DFT results

| Formula | Symmetry | System | Functional | Remark | Result |
|---|---|---|---|---|---|
| Nb-Ir-Co compound NbIr2Co | P4/mmm | Mn on the Co site, sublattice concentration 1/8 | HSE06 | doubtful: it includes the strain energy of another functional's geometry | substitution energy E_sub -5.17 eV |
| Co-Al compound CoAl3 | Cmcm | neutral Co-site vacancy, in the aluminum-rich limit, using a cell of 24 atoms | PET-MAD-S 1.6 (machine-learned potential) | - | ΔEf 0.58 eV |